DFT results

bare Mo(110), ordered monolayer of the sulfonic acid C10H5F17O3S (R-SO3H → RSO3* + ½ H2, R = 1H,1H,2H,2H-perfluorodecyl)
functional: rev-vdW-DF2
remark: not checked against measurements; a small difference, which magnifies errors
differential reaction energy per molecule from 2.38 to 2.86 molecules/nm² (negative = favorable): -3.2 eV
differential reaction energy per molecule from 2.86 to 3.58 molecules/nm² (negative = favorable): -3.3 eV

bare (110)-oriented NiAl surface, ordered monolayer of the sulfonic acid C4H10O3S (R-SO3H → RSO3* + ½ H2, R = butyl)
functional: BEEF-vdW on rev-vdW-DF2 geometries
remark: not checked against measurements; a small difference, which magnifies errors
differential reaction energy per molecule from 3.46 to 4.33 molecules/nm² (negative = favorable): -1.7 eV

bare α-Al2O3(1-102), ordered monolayer of the carboxylic acid C13H26O2 (R-COOH → RCOO* + H*, R = dodecyl, H* on a surface anion)
functional: rev-vdW-DF2
remark: not checked against measurements; a small difference, which magnifies errors
differential reaction energy per molecule from 2.74 to 4.11 molecules/nm² (negative = favorable): -4.2 eV

bare (110)-oriented RuO2 surface, ordered monolayer of the phosphonic acid C8H19O3P (R-PO(OH)2 → RPO3H* + H*, R = octyl, H* on a surface anion)
functional: BEEF-vdW on rev-vdW-DF2 geometries
remark: not checked against measurements; r2SCAN+rVV10's magnetism here may be an artefact; a small difference, which magnifies errors; at one density or more, not every molecule is bonded to the surface; at one density or more, protons moved, so the layer isn't quite the equation's product; at one density or more, without spin, though the layer may be magnetic
differential reaction energy per molecule from 3.40 to 5.10 molecules/nm² (negative = favorable): -1.2 eV

pristine (110) surface of rutile SnO2, ordered monolayer of the carboxylic acid C12H25NO2 (R-COOH → RCOO* + H*, R = 11-aminoundecyl, H* on a surface anion)
functional: r2SCAN+rVV10 on rev-vdW-DF2 geometries
remark: not checked against measurements; sensitive to the slab's thickness; a small difference, which magnifies errors; at one density or more, not every molecule is bonded to the surface; at one density or more, protons moved, so the layer isn't quite the equation's product
differential reaction energy per molecule from 3.11 to 4.66 molecules/nm² (negative = favorable): -2.0 eV

bare rutile GeO2(110), ordered monolayer of the sulfonic acid C8H18O3S (R-SO3H → RSO3* + H*, R = octyl, H* on a surface anion)
functional: optB88-vdW on rev-vdW-DF2 geometries
remark: not checked against measurements; sensitive to the slab's thickness; a small difference, which magnifies errors; at one density or more, not every molecule is bonded to the surface
differential reaction energy per molecule from 3.74 to 4.20 molecules/nm² (negative = favorable): -1.5 eV

pristine (110) surface of rutile TiO2, ordered monolayer of the sulfonic acid C6H6O3S (R-SO3H → RSO3* + H*, R = phenyl, H* on a surface anion)
functional: rev-vdW-DF2
remark: not checked against measurements; sensitive to the slab's thickness; a small difference, which magnifies errors
differential reaction energy per molecule from 2.61 to 3.49 molecules/nm² (negative = favorable): -1.3 eV

bare Al(111), ordered monolayer of the phosphonic acid C7H9O3P (R-PO(OH)2 → RPO3H* + ½ H2, R = benzyl)
functional: optB88-vdW on rev-vdW-DF2 geometries
remark: not checked against measurements; a thicker slab binds a little more weakly; a small difference, which magnifies errors
differential reaction energy per molecule from 3.63 to 4.15 molecules/nm² (negative = favorable): -2.8 eV
differential reaction energy per molecule from 4.15 to 4.84 molecules/nm² (negative = favorable): -2.2 eV